Simulation summary

| crystal | symmetry | system | method | remark | result |
|---|---|---|---|---|---|
| C15 MgZn<sub>2</sub> | Fd-3m | substitutional Sc impurity at the Mg site (Sc<sub>Mg</sub>), sublattice concentration 1/8 | revPBE | - | density of states within about 0.4 eV of the Fermi level 0.343 states/eV per atom |
| η-AuSn<sub>4</sub> | Ccce | substitutional Pt impurity at the Au site (Pt<sub>Au</sub>), x_Pt = 25% | revPBE | - | density of states within about 0.4 eV of the Fermi level 0.408 states/eV per atom |
| Sn<sub>5</sub>Si<sub>7</sub> | Cm | substitutional As impurity at the Si site (As<sub>Si</sub>) (site 2 of 7), x_As = 4.76% | r2SCAN | doubtful | density of states within about 0.4 eV of the Fermi level 0.124 states/eV per atom |
| Hf2TaSi9C12 | P31m | - | GFN1-xTB (tight binding) | - | density of states within about 0.4 eV of the Fermi level 0.239 states/eV per atom; energy of mixing from TaSi3C4 and HfSi3C4 in the P3m1 structure -120.7 meV/atom |
| TiMoS2Se2 | P3m1 | neutral Mo interstitial, 24-atom cell | r2SCAN | - | density of states within about 0.4 eV of the Fermi level 0.489 states/eV per atom |
| Ni3IrSi4 | Pm | Al substituting for Si (site 2 of 4), 6.25% Al | PBE | - | density of states within about 0.4 eV of the Fermi level 0.284 states/eV per atom |
| HfZrCN | R3m | W substituting for Zr, 1 in 7 | r2SCAN | - | density of states within about 0.4 eV of the Fermi level 0.220 states/eV per atom |
| TlW6O18 | P6mm | Nb substituting for W (site 1 of 2), 1 in 6 | revPBE | - | density of states within about 0.4 eV of the Fermi level 0.000 states/eV per atom |
| hexagonal tantalum diboride | - | - | r2SCAN | doubtful | density of states within about 0.4 eV of the Fermi level 0.300 states/eV per atom |
| HfTiCSi | Pmn2<sub>1</sub> | substitutional O impurity at the C site (O<sub>C</sub>), x_O = 12.5% | MS2 | - | density of states within about 0.4 eV of the Fermi level 0.436 states/eV per atom |
| rock-salt hafnium mononitride | - | neutral N vacancy defect (Vac<sub>N</sub>), supercell of 32 atoms | PBE | - | density of states within about 0.4 eV of the Fermi level 0.328 states/eV per atom |
| Si<sub>2</sub>CGe | Pmn2<sub>1</sub> | - | GFN1-xTB (tight binding) | - | density of states within about 0.4 eV of the Fermi level 0.151 states/eV per atom |
| Sr2Pd2In | C2/c | Ag substituting for Pd, 25% Ag | PBE | - | density of states within about 0.4 eV of the Fermi level 0.529 states/eV per atom |
| Bi3Se4 | - | P substituting for Se (6-fold site) in a sheet, 1 in 16 | r2SCAN | doubtful | density of states within about 0.4 eV of the Fermi level 0.288 states/eV per atom |
| Ti2SiGe | C2/m | As substituting for Si, 12.5% As | PBEsol | - | density of states within about 0.4 eV of the Fermi level 0.604 states/eV per atom |
| PdTeSe | P3m1 | substitutional Br impurity at the Te site (Br<sub>Te</sub>), sublattice concentration 1/9 | r2SCAN | - | density of states within about 0.4 eV of the Fermi level 0.410 states/eV per atom |
| ScNi<sub>4</sub>N<sub>5</sub> | P4/mmm | - | r2SCAN | - | density of states within about 0.4 eV of the Fermi level 0.856 states/eV per atom; spin polarisation near the Fermi level 2.75 %; largest spin moment on one atom 0.285 μB |
| BaSrLa<sub>2</sub>Cu<sub>2</sub>B<sub>2</sub>O<sub>10</sub> | P4 | - | r2SCAN | - | density of states within about 0.4 eV of the Fermi level 0.097 states/eV per atom; energy of mixing from BaLaCuBO5 and SrLaCuBO5 in the P4bm structure 1.737 meV/atom |
| IrCuAl<sub>4</sub> | I422 | neutral Ir vacancy defect (Vac<sub>Ir</sub>), supercell of 24 atoms | PBE | - | density of states within about 0.4 eV of the Fermi level 0.400 states/eV per atom |
| pyrite-type platinum diantimonide | Pa-3 | substitutional Bi impurity at the Sb site (Bi<sub>Sb</sub>), x_Bi = 6.25% | AM05 | - | density of states within about 0.4 eV of the Fermi level 0.196 states/eV per atom |
| CGe<sub>4</sub>Si<sub>7</sub> | Cm | substitutional Ga impurity at the Ge site (Ga<sub>Ge</sub>) (next to 2 Ge and 2 Si), x_Ga = 12.5% | GFN1-xTB (tight binding) | - | density of states within about 0.4 eV of the Fermi level 0.225 states/eV per atom |
| TaNbAsP | Imm2 | neutral Ta vacancy defect (Vac<sub>Ta</sub>), supercell of 36 atoms | r2SCAN | - | density of states within about 0.4 eV of the Fermi level 0.372 states/eV per atom |
| Zr4Si5Ge3 | Cm | - | PBEsol | - | density of states within about 0.4 eV of the Fermi level 0.260 states/eV per atom; energy of mixing from ZrGe2 and ZrSi2 in the Cmcm structure 11.67 meV/atom |
| AuSn2 | Pbca | - | LDA | - | density of states within about 0.4 eV of the Fermi level 0.351 states/eV per atom |